Task: estimate the HSE06 result for a (0 1 0)-oriented surface of CdMgTe2 (C2/m) (slab thickness = 4.2 Å).
Answer: ionisation energy 5.42 eV

Task: estimate the HSE12s result for a (1 1 0)-oriented surface of PbCO2Cl (C2/m) (slab thickness = 4.1 Å).
Answer: ionisation energy 7.89 eV

Task: estimate the HSE06 result for the (001) surface of Ca5Se4Te (I4/m) (6.0 Å film).
Answer: ionisation energy 5.47 eV

Q: What does rev-vdW-DF2 give for a (0 1 0)-oriented surface of Sc4S5Se (C2/m) (slab thickness = 5.5 Å)?
A: The ionisation energy is 5.27 eV.

Q: What does HSEsol give for a sheet of Ge4SSe3?
A: The ionisation energy is 4.61 eV.

Task: estimate the HISS+SOC result for the (110) surface of BaSiF6 (Fm-3m) (12.1 Å film).
Answer: ionisation energy 10.00 eV

Q: What does r2SCAN give for a (11-20)-oriented surface of ScLuLa2O6 (P-6m2) (slab thickness = 5.6 Å)?
A: The ionisation energy is 4.42 eV.

Task: estimate the PBEsol result for a (11-20)-oriented surface of In5N4P (R3m) (slab thickness = 3.6 Å).
Answer: ionisation energy 5.44 eV